{"compound": "Ca2Ni3GaSi4", "space_group": "P-4m2", "system": "Hf substituting for Ca, 1 of 8 replaced", "method": "r2SCAN meta-GGA", "substitution energy [eV]": -0.23}
{"compound": "Nb8Fe(001)", "space_group": "Fmmm", "system": "film thickness 6.8 Å", "method": "HSEsol", "average DOS within approximately ±0.2 eV of the Fermi level [states/eV per atom]": 0.773, "electron spin polarization in an energy window around E_F [%]": 2.42, "largest local magnetic moment (spin contribution) [μB]": 2.946}
{"compound": "HfZr2MoC4(010)", "space_group": "C2/m", "system": "film thickness 8.1 Å", "method": "v2-sregTM", "average DOS within approximately ±0.2 eV of the Fermi level [states/eV per atom]": 0.366}
{"compound": "LaAuS2(010)", "space_group": "C2/m", "system": "film thickness 6.9 Å", "method": "r²SCAN+D3(BJ)", "calculated VBM–CBM gap [eV]": 1.61}
{"compound": "TiVMo2O6", "space_group": "R3", "method": "r2SCAN meta-GGA", "remark": "doubtful", "largest local magnetic moment (spin contribution) [μB]": 1.725}
{"compound": "La2Sc2Ge2N", "space_group": "I4/mmm", "method": "GGA-PBEsol", "remark": "doubtful: the average over energy may be far from the value at the Fermi level itself, and can even change the other way", "average DOS within approximately ±0.4 eV of the Fermi level [states/eV per atom]": 0.641}
{"compound": "LiYCu2P2", "system": "(10-10)-cut slab, ~14 Å thick, outermost Cu replaced by Au", "method": "GGA-PBEsol", "mean distance to the closest neighbouring atom [Å]": 2.434, "geometric thickness (center to center of the outermost atoms) [Å]": 12.80, "nearest-neighbour distance from a substitution site to the rest of the slab [Å]": 2.341}
{"compound": "Rh3In", "space_group": "I4/mmm", "system": "Ni substituting for Rh (site 2 of 2), doped with 16.7% nickel", "method": "r2SCAN meta-GGA", "lattice parameter a [Å]": 3.921, "unit-cell edge length c [Å]": 7.688, "average distance from the dopant site to its 12 nearest neighbors [Å]": 2.748, "relative variation of the volume per atom [%]": -1.939}